formula & space group & system & theory & remark & result \\
\hline
the gas-phase dissociative electron attachment e⁻ + TaCl2I → TaCl2 + I⁻ & - & - & B2GP-PLYP-D3(BJ)//ωB97X-D3(BJ) & not checked against measurements; a ground state's spin is unsure & thermochemical threshold E$_{th}$(0 K) 0.52 eV \\
Al(CH$_3$)I$_2$* → AlI$_2$* + CH$_3$* on Al-terminated Al$_3$Ti(110) & - & - & harmonic transition-state theory on r2SCAN+rVV10//rev-vdW-DF2 & the same calculation in rev-vdW-DF2 missed its lab check on barriers & log10 of the forward rate constant in s⁻¹ at 200 °C 9.0; log10 of the forward rate constant in s⁻¹ at 300 °C 9.5; log10 of the forward rate constant in s⁻¹ at 400 °C 9.9; log10 of the reverse rate coefficient in s⁻¹ per surface site at 300 °C, for unit coverages of the reacting species 11.5; common logarithm of the reaction probability per molecule striking the surface from the gas at 300 °C 0.0 \\
isolated neutral Xe–Re atom pair & - & lowest electronic state found & scalar-relativistic r2SCAN & - & HOMO energy at 2.6 Å -4.12 eV; HOMO energy at 2.8 Å -4.16 eV; HOMO energy at 3 Å -4.28 eV; HOMO energy at 3.25 Å -4.44 eV; HOMO energy at 3.5 Å -4.59 eV; HOMO energy at 3.75 Å -4.71 eV \\
amorphous Ga-Zn oxide (Ga:Zn = 1:5) & - & Zn atom (neighbours O at 1.92, 1.98 and 2.02 Å; H at 1.72 Å; nearest metal Ga at 2.96 Å; 1.72 Å from the defect) at an O vacancy holding one H (charge 0; as H on metal; the missing O was bonded to 1 Ga and 3 Zn; nearest metals Ga at 1.7 Å, Zn at 2.0 Å, Zn at 2.0 Å, Zn at 2.2 Å and Zn at 3.1 Å) & HSE06 on r2SCAN geometries & a learned potential made the glass; this form is never the stable one in HSE06 & site-projected s spin magnetisation (PAW sphere) 0.002 electrons; p spin population ρ$_p$ inside the atom's PAW sphere 0.005 electrons; d-orbital spin population in the atom's PAW sphere 0.003 electrons \\
HNEt2 adsorbed on hydroxylated α-Al2O3(0001), with 15.3 bridging OH per nm² & - & coverage 0.73 per nm², intact & r2SCAN+rVV10 & - & distortion energy of the surface on adsorption 0.07 eV; E$_{def}$(adsorbate) 0.05 eV; adsorbate-surface interaction energy relative to the deformed fragments -0.85 eV; E$_{ads}$,nl (nonlocal dispersion part of the adsorption energy) -0.33 eV \\
amorphous SiO$_2$ with 4.1 OH per 100 Å² of surface & - & reaction O-[C5H13O2Si]* + HfCl4 → O-HfCl3* + [C5H13O2Si]Cl at a full inhibitor layer of trimethoxy(propyl)silane (bound by Si(nPr)(OMe)3 + H* → SiC5H13O2* + CH4O; 2.8 per nm²), 1.45 nm² cell, gas at 10 Pa & transition-state theory on HSE06-D3(BJ)//r2SCAN+rVV10 & not checked against measurements; one patch of a glass that a learned potential made; the slab has a lower form; with estimated vibrations & log10(r$_{net}$ / s⁻¹) per site at 150 °C, competing reactions neglected -24.1; log10(r$_{net}$ / s⁻¹) per site at 250 °C, competing reactions neglected -19.9; log10(r$_{net}$ / s⁻¹) per site at 350 °C, competing reactions neglected -17.0 \\
a-Si$_3$N$_4$ surface at coverages of 4.3 nm⁻² for NH$_2$ and 4.3 nm⁻² for NH & - & surface N atom (bonded to 3 Si; 3.6 Å below the adsorbate-free surface's top heavy atom) beside reacted MeSO3H (split into CH3O3S (on Si) and H (on N)), coverage 0.86 per nm² & r2SCAN+rVV10 & one small patch, and a learned potential made the glass; the surface is metastable, as it has a lower form; other products may be lower & minimum N–Si bond length 1.74 Å; length of the longest nitrogen–silicon bond 1.81 Å \\
aluminum nitride (AlN) & P6$_3$mc & I2 stacking fault on (0001), repeated every 50 Å & HSE06 on r2SCAN geometries & - & theoretical band-gap shrinkage 0.538 eV; valence band maximum relative to that of the perfect crystal 0.051 eV; conduction-band-edge shift with respect to the defect-free crystal, ΔE$_{CBM}$ -0.487 eV; theoretical band gap of the unfaulted crystal 5.596 eV \\